* Ca2Rh4InSb3 in P-4m2, neutral Sb vacancy (5-fold site), 30-atom cell: r2SCAN meta-GGA density of states within about 0.4 eV of the Fermi level 0.548 states/eV per atom
* D019 Ti3In in P63/mmc, Na substituting for Ti, 5.56% Na: AM05 density of states within about 0.4 eV of the Fermi level 1.295 states/eV per atom
* Mn5Si3-type Zr5Si3: LAK density of states within about 0.4 eV of the Fermi level 0.472 states/eV per atom
* trigonal MnPdP in P31m, #157, neutral antisite P on the Mn sublattice (PMn), 27-atom cell: SCAN+rVV10 density of states within about 0.4 eV of the Fermi level 0.524 states/eV per atom, spin polarisation near the Fermi level -14.71 %, net spin moment of the cell 21.68 μB, largest spin moment on one atom 3.245 μB